crystal	space group	theory	remark	result
BiSb3Te6	R-3m	r²SCAN + spin-orbit coupling	The undoped crystal's own electrons and holes change the coefficient by 10 μV/K or more up to 10¹⁸ per cm³ at 300 K, up to 10¹⁹ at 600 K and up to 10²⁰ at 900 K, and the second set's often at heavier doping and lower temperature too. Those values hang on the gap, and on giving electrons and holes the same relaxation time. r2SCAN usually makes a gap too narrow. HSE06 gives these bands a gap of 0.14 eV	thermoelectric power of the undoped crystal parallel to the a axis at 300 K 52 μV/K; thermoelectric power of the undoped crystal parallel to the a axis at 600 K 29 μV/K; thermoelectric power of the undoped crystal parallel to the a axis at 900 K 15 μV/K; Seebeck tensor component S_cc at 300 K without doping 320 μV/K; Seebeck tensor component S_cc at 600 K without doping 258 μV/K; Seebeck tensor component S_cc at 900 K without doping 203 μV/K
LiBiPd2O4	P4/nmm	HSE06 + spin-orbit coupling	-	intrinsic S at 900 K -356 μV/K
Ca3SnTe4	P4/mmm	HSE06 + spin-orbit coupling	-	intrinsic S at 600 K 88 μV/K; intrinsic S at 900 K 38 μV/K
Ba5Ti2N6	P-1, no. 2	r²SCAN + spin-orbit coupling	-	Seebeck coefficient along the maximum-conductivity direction at zero doping and T = 900 K -792 μV/K; Seebeck coefficient S of the undoped material at 900 K along the axis of second-highest conductivity -747 μV/K; Seebeck coefficient α without doping (third most conductive axis, T = 900 K) -640 μV/K
CuPtAsS2	Cmc2_1, no. 36	r²SCAN + spin-orbit coupling	The undoped crystal's own electrons and holes change the coefficient by 10 μV/K or more up to 10²⁰ per cm³ at 300 K, up to 10²⁰ at 600 K and up to 10²¹ at 900 K, and the second set's often at heavier doping and lower temperature too. Those values, of which some even have their sign reversed, hang on the overlap, and on giving electrons and holes the same relaxation time. r2SCAN can close a real gap. HSE06 gives these bands a gap of 0.43 eV	Seebeck tensor component S_cc at 300 K without doping -56 μV/K; Seebeck tensor component S_cc at 600 K without doping -63 μV/K; Seebeck tensor component S_cc at 900 K without doping -45 μV/K
Ba2ZnAsN	P2_1/m, no. 11	r²SCAN + spin-orbit coupling	The undoped crystal's own electrons and holes change the coefficient by 10 μV/K or more up to 10¹⁸ per cm³ at 900 K, and the second set's often at heavier doping and lower temperature too. Those values hang on the gap, and on giving electrons and holes the same relaxation time. r2SCAN usually makes a gap too narrow. HSE06 gives these bands a gap of 1.31 eV	Seebeck coefficient along the maximum-conductivity direction at zero doping and T = 600 K 545 μV/K; Seebeck coefficient along the maximum-conductivity direction at zero doping and T = 900 K 347 μV/K; Seebeck coefficient S of the undoped material at 600 K along the axis of second-highest conductivity -402 μV/K; Seebeck coefficient S of the undoped material at 900 K along the axis of second-highest conductivity -296 μV/K; Seebeck coefficient α without doping (third most conductive axis, T = 600 K) -373 μV/K; Seebeck coefficient α without doping (third most conductive axis, T = 900 K) -315 μV/K
Ge2S3	Pnma, no. 62	HSE06 + spin-orbit coupling	-	thermoelectric power of the undoped crystal parallel to the a axis at 600 K 454 μV/K; thermoelectric power of the undoped crystal parallel to the a axis at 900 K 302 μV/K; intrinsic Seebeck coefficient along the b axis at 600 K -545 μV/K; intrinsic Seebeck coefficient along the b axis at 900 K -371 μV/K; Seebeck tensor component S_cc at 600 K without doping -202 μV/K; Seebeck tensor component S_cc at 900 K without doping -206 μV/K
CuVO4	Imma, no. 74	r²SCAN + spin-orbit coupling	The undoped crystal's own electrons and holes change the coefficient by 10 μV/K or more up to 10¹⁹ per cm³ at 600 K and up to 10²⁰ at 900 K, and the second set's often at heavier doping and lower temperature too. Those values hang on the gap, and on giving electrons and holes the same relaxation time. r2SCAN usually makes a gap too narrow. HSE06 gives these bands a gap of 1.88 eV	intrinsic S at 300 K 152 μV/K; intrinsic S at 600 K 96 μV/K; intrinsic S at 900 K 74 μV/K
PdSe2	C2/c	r²SCAN + spin-orbit coupling	The undoped crystal's own electrons and holes change the coefficient by 10 μV/K or more up to 10¹⁹ per cm³ at 300 K, up to 10²⁰ at 600 K and up to 10²¹ at 900 K, and the second set's often at heavier doping and lower temperature too. Those values, of which some even have their sign reversed, hang on the gap, and on giving electrons and holes the same relaxation time. r2SCAN usually makes a gap too narrow. HSE06 gives these bands a gap of 0.71 eV	intrinsic S at 300 K -174 μV/K; intrinsic S at 600 K -93 μV/K; intrinsic S at 900 K -69 μV/K
Ag3O	P-31m, no. 162	r²SCAN + spin-orbit coupling	The undoped crystal's own electrons and holes change the coefficient by 10 μV/K or more up to 10²¹ per cm³ at 300 K, up to 10²¹ at 600 K and up to 10²¹ at 900 K, and the second set's often at heavier doping and lower temperature too. Those values, of which some even have their sign reversed, hang on the overlap, and on giving electrons and holes the same relaxation time. r2SCAN can close a real gap. HSE06 gives these bands no gap	thermoelectric power of the undoped crystal parallel to the a axis at 300 K 4 μV/K; thermoelectric power of the undoped crystal parallel to the a axis at 600 K 4 μV/K; thermoelectric power of the undoped crystal parallel to the a axis at 900 K 2 μV/K; Seebeck tensor component S_cc at 300 K without doping -19 μV/K; Seebeck tensor component S_cc at 600 K without doping -35 μV/K; Seebeck tensor component S_cc at 900 K without doping -45 μV/K
Hg2ZnS3	Cmc21	HSE06 + spin-orbit coupling	-	thermoelectric power of the undoped crystal parallel to the a axis at 900 K -499 μV/K; intrinsic Seebeck coefficient along the b axis at 900 K -501 μV/K; Seebeck tensor component S_cc at 900 K without doping -556 μV/K
Sn3As2Te2S4	R-3m, no. 166	HSE06 + spin-orbit coupling	-	intrinsic S at 300 K 43 μV/K; intrinsic S at 600 K 50 μV/K; intrinsic S at 900 K 31 μV/K
Bi4Se5S	C2/m	r²SCAN + spin-orbit coupling	The undoped crystal's own electrons and holes change the coefficient by 10 μV/K or more up to 10²⁰ per cm³ at 300 K, up to 10²¹ at 600 K and up to 10²¹ at 900 K, and the second set's often at heavier doping and lower temperature too. Those values, of which some even have their sign reversed, hang on the overlap, and on giving electrons and holes the same relaxation time. r2SCAN can close a real gap. HSE06 gives these bands a gap of 0.07 eV	Seebeck coefficient α without doping (third most conductive axis, T = 300 K) 73 μV/K; Seebeck coefficient α without doping (third most conductive axis, T = 600 K) 114 μV/K; Seebeck coefficient α without doping (third most conductive axis, T = 900 K) 126 μV/K
AgInSeS	I212121	HSE06 + spin-orbit coupling	-	intrinsic S at 900 K -519 μV/K
Ag3SbSe4	I-42m, no. 121	r²SCAN + spin-orbit coupling	The undoped crystal's own electrons and holes change the coefficient by 10 μV/K or more up to 10¹⁹ per cm³ at 300 K, up to 10²⁰ at 600 K and up to 10²⁰ at 900 K, and the second set's often at heavier doping and lower temperature too. Those values, of which some even have their sign reversed, hang on the gap, and on giving electrons and holes the same relaxation time. r2SCAN can close a real gap. HSE06 gives these bands a gap of 0.45 eV	intrinsic S at 300 K -63 μV/K; intrinsic S at 600 K -48 μV/K; intrinsic S at 900 K -35 μV/K
As2P	C2/m, no. 12	r²SCAN + spin-orbit coupling	The undoped crystal's own electrons and holes change the coefficient by 10 μV/K or more up to 10¹⁸ per cm³ at 900 K, and the second set's often at heavier doping and lower temperature too. Those values hang on the gap, and on giving electrons and holes the same relaxation time. r2SCAN usually makes a gap too narrow. HSE06 gives these bands a gap of 1.47 eV	intrinsic S at 600 K -275 μV/K; intrinsic S at 900 K -223 μV/K